First-principles data

NiS$_{2}$O$_{7}$ (P-1, No. 2) by PET-OMat-S (machine-learned potential) -> wavenumber of the lowest-lying optical phonon at the Brillouin zone centre (negative if imaginary) 62.75 cm-1
SrGa2 (P6/mmm), +4.5% uniaxial strain along [1-100], other dimensions held by PBEsol -> wavenumber of the lowest-lying optical phonon at the Brillouin zone centre (negative if imaginary) 72.63 cm-1
FeAl4 (I4/m) by HSE06 -> wavenumber of the lowest-lying optical phonon at the Brillouin zone centre (negative if imaginary) 168.8 cm-1
FeIrPdMn (I-4m2) by PET-OMat-S (machine-learned potential) -> wavenumber of the lowest-lying optical phonon at the Brillouin zone centre (negative if imaginary) 105.7 cm-1
ZrVMo2N4 (P3m1) by PET-MAD-S 1.6 (machine-learned potential) -> wavenumber of the lowest-lying optical phonon at the Brillouin zone centre (negative if imaginary) 123.7 cm-1
VMnFe4 (F-43m) by PBEsol (remark: doubtful) -> wavenumber of the lowest-lying optical phonon at the Brillouin zone centre (negative if imaginary) 155.1 cm-1
InSeBr (indium selenide bromide) (P2$_{1}$/m, No. 11) by PET-OMat-S+D3(BJ) (machine-learned potential) -> wavenumber of the lowest-lying optical phonon at the Brillouin zone centre (negative if imaginary) 43.63 cm-1
Sr$_{2}$CuPBi (P2$_{1}$/m, No. 11) by MACE-MPA-0 (machine-learned potential) -> wavenumber of the lowest-lying optical phonon at the Brillouin zone centre (negative if imaginary) 35.00 cm-1
SrMg$_{2}$Cu$_{2}$ (I4/mmm, No. 139) by HSE06 -> wavenumber of the lowest-lying optical phonon at the Brillouin zone centre (negative if imaginary) 100.1 cm-1
BeHgZn2Te2Se2 (P1) by MACE-MPA-0 (machine-learned potential) -> wavenumber of the lowest-lying optical phonon at the Brillouin zone centre (negative if imaginary) 41.95 cm-1
CoTiVO$_{4}$ (Cm, No. 8) by MACE-MPA-0 (machine-learned potential) -> wavenumber of the lowest-lying optical phonon at the Brillouin zone centre (negative if imaginary) 39.95 cm-1
CoNi$_{2}$Si$_{4}$ (R-3m, No. 166) by MACE-MPA-0 (machine-learned potential) -> wavenumber of the lowest-lying optical phonon at the Brillouin zone centre (negative if imaginary) 110.9 cm-1